formula	system	theory	remark	static permittivity perpendicular to c (at fixed strain)	static permittivity along c (at fixed strain)
wurtzite GaN doped with 16.7% Lu on the cation sites	(0001) film at +3% biaxial strain, one quasi-random Ga40Lu8N48 cell	DFT-r2SCAN	not checked against measurements	11.11	12.95
wz-ZnO:Li,Al with 16.7% Li and 16.7% Al as percentages of all cation sites	stress-free, one quasi-random Zn32Li8Al8O48 cell	DFT-r2SCAN	not checked against measurements	8.55	9.31
wz-GaN:Mg,Ta with 16.7% Mg and 8.33% Ta as percentages of all cation sites	stress-free, one quasi-random Ga36Mg8Ta4N48 cell	DFT-r2SCAN	not checked against measurements	10.13	11.39
w-Al<sub>0.75</sub>Sc<sub>0.25</sub>N with 2.08% of the anion sites occupied by C and 2.08% by O	stress-free, one quasi-random Al36Sc12CN46O cell	DFT-HSE06	-	8.91	12.72